We ran DFT-r2SCAN on Al2Ge2O7 [C2/c, no. 15] and found that its theoretical density is 4.10 g cm⁻³, its energy relative to competing phases is 28 meV per atom and its crystal binding energy relative to isolated atoms is 5.64 eV per atom.
When the neutral O vacancy (V_O) in Ca2FeGaO6 [P21/c, no. 14] (in the oxygen-rich limit) is calculated with r2SCAN+rVV10, the formation energy is 1.68 eV.